{"formula": "ordered AgCl₀.₆I₀.₄", "sg": "Immm, orthorhombic", "xc": "PBE+D3(BJ)", "remark": "doubtful: it includes the strain energy of another functional's geometry", "heat of formation [eV atom⁻¹]": -0.43}